Calculated properties

With rev-vdW-DF2, we obtain for HCOOH(ads) on Rh(111) with an initial EtCp coverage of 1.9 per nm² (surface cell area 1.57 nm²) a Bader charge on the adsorbate (net) of -0.11 e, a ΔΦ (after minus before adsorption) of -0.14 eV and a highest unscaled harmonic adsorbate frequency ω$_{max}$ of 2950 1/cm. Calculations on Co(CH$_3$CH(CH$_3$)NC(CH$_2$)NCH(CH$_3$)CH$_3$) adspecies on the (110) surface of Co/Si-terminated CoSi$_2$ with rev-vdW-DF2 yield a Bader charge on the adsorbate (net) of -1.60 e, a work function change upon adsorption at one adsorbate per 1.62 nm² of -0.84 eV and a highest unscaled harmonic adsorbate frequency ω$_{max}$ of 3134 1/cm. Calculations on Ti(OiPr)4 adsorbed on bare rutile TiO2(110) (not dissociated, surface concentration 0.65E14 cm-2) with r²SCAN+rVV10 (remark: at best metastable, as a reacted form is lower in r2SCAN+rVV10) yield a Bader charge on the adsorbate (net, positive for electron loss) of 0.20 e and an adsorption-induced change in vacuum level, ΔE$_{vac}$ of -1.56 eV. With rev-vdW-DF2, we obtain for Ni(acac) adsorbed on Al-terminated Ni2Al3(10-11) (acac: acetylacetonate) a Bader charge on the adsorbate (net) of -3.40 e, a work function change upon adsorption at one adsorbate per 1.21 nm² of -0.27 eV and a highest unscaled harmonic adsorbate frequency ω$_{max}$ of 3041 1/cm. Calculations on atomic H adsorbed on Si-terminated Mo3Si(110) precovered with 7.4 CH3 per nm² (1.35 nm² cell) with rev-vdW-DF2 (remark: the layer rearranges into a lower form than its reference) yield a Bader charge on the adsorbate (net) of -0.38 e, a ΔΦ (after minus before adsorption) of -0.01 eV and a highest unscaled harmonic adsorbate frequency ω$_{max}$ of 1258 1/cm. With rev-vdW-DF2, we obtain for adsorbed SiH$_4$ on the mixed Ni/Si-terminated (111) surface of NiSi with an ethylcyclopentadienyl (EtCp) precoverage of 1.9 per nm² (surface cell area 1.54 nm²) (remark: an adsorbed state may be short-lived) a Bader charge on the adsorbate (net) of -0.02 e, a ΔΦ (after minus before adsorption) of 0.04 eV and a highest unscaled harmonic adsorbate frequency ω$_{max}$ of 2178 1/cm. Calculations on Ru(chd)(CO)3 adsorbed on Ru(0001) precovered with 3.8 CO per nm² (1.59 nm² cell, chd: 1,3-cyclohexadiene) with rev-vdW-DF2 yield a Bader charge on the adsorbate (net) of -1.23 e, a ΔΦ (after minus before adsorption) of -0.78 eV and a highest unscaled harmonic adsorbate frequency ω$_{max}$ of 3101 1/cm. Calculations on CoCp2 adsorbed on GaN(0001), with OH on three in four of the top Ga atoms and H2O on the rest (not dissociated, surface concentration 0.95E14 cm-2) with r²SCAN+rVV10 (remark: the gap nearly closes, so it's sensitive to the cell and method; the slab has an unscreened polarization field; the surface is metastable, as it has a lower form) yield a Bader charge on the adsorbate (net, positive for electron loss) of 0.16 e, an adsorption-induced change in vacuum level, ΔE$_{vac}$ of -0.94 eV and an adsorbate spin magnetic moment from Hirshfeld partitioning (absolute value) of 0.83 μB. Calculations on an atom of iodine bound to the silicon-terminated (10$\bar{1}$2) face of TaSi$_2$ already covered with 7.9 CH$_3$O units per square nanometer (surface cell area 1.53 nm²) with rev-vdW-DF2 (remark: the surface itself rearranges; the layer rearranges into a lower form than its reference; the layer has a lower arrangement that the search missed; the search may have missed a lower arrangement of the layer; may include a further rebuilding of the surface) yield a Bader charge on the adsorbate (net) of -0.43 e, a ΔΦ (after minus before adsorption) of 0.16 eV and a highest unscaled harmonic adsorbate frequency ω$_{max}$ of 93 1/cm. With rev-vdW-DF2, we obtain for CHOH(ads) on Ir(111) with an initial acetylacetonate coverage of 1.9 per nm² (1.61 nm² cell, acac: acetylacetonate) a Bader charge on the adsorbate (net) of -0.19 e, a ΔΦ (after minus before adsorption) of -0.07 eV and a highest unscaled harmonic adsorbate frequency ω$_{max}$ of 2958 1/cm. With r²SCAN+rVV10, we obtain for MoOCl$_4$ adsorbed on the clean m-ZrO$_2$($\bar{1}$11) surface (not dissociated, surface concentration 0.75E14 cm-2) (remark: partly dissociated, with a bond stretched by over 18%) a Bader charge on the adsorbate (net, positive for electron loss) of -0.38 e and an adsorption-induced change in vacuum level, ΔE$_{vac}$ of 0.80 eV. Calculations on Ta(NMe2)5 adsorbed on bare hexagonal La2O3(0001) (coverage 0.83 per nm², intact) with r²SCAN+rVV10 yield a Bader charge on the adsorbate (net, positive for electron loss) of -0.16 e and an adsorption-induced change in vacuum level, ΔE$_{vac}$ of -0.06 eV. With r²SCAN+rVV10, we obtain for MgCp2 adsorbed on bare Ti(0001) (coverage 0.84 per nm², intact) (remark: the slab's magnetism is unchecked; the slab's magnetism is probably much exaggerated; at best metastable, as a reacted form is lower in r2SCAN+rVV10; some Bader basins are ill defined) a Bader charge on the adsorbate (net, positive for electron loss) of -2.17 e. With r²SCAN+rVV10, we obtain for MoO$_2$Cl$_2$ on the clean TiO$_2$-terminated tetragonal SrTiO$_3$(001) surface (not dissociated, surface concentration 0.83E14 cm-2) (remark: the real surface's reconstruction is left out; at best metastable, as a reacted form is lower in r2SCAN+rVV10) a Bader charge on the adsorbate (net, positive for electron loss) of -0.26 e and an adsorption-induced change in vacuum level, ΔE$_{vac}$ of 0.86 eV. With r²SCAN+rVV10, we obtain for MeOH adsorbed on bare zinc-blende ZnS(110) (not dissociated, surface concentration 0.82E14 cm-2) a Bader charge on the adsorbate (net, positive for electron loss) of 0.02 e and an adsorption-induced change in vacuum level, ΔE$_{vac}$ of -0.53 eV. With rev-vdW-DF2, we obtain for CH$_2$CHC on Si/Ti-terminated Ti$_5$Si$_3$(0001) (remark: the program warned about an electronic state) a Bader charge on the adsorbate (net) of -1.64 e, a work function change upon adsorption at one adsorbate per 1.44 nm² of -0.08 eV and a highest unscaled harmonic adsorbate frequency ω$_{max}$ of 3120 1/cm.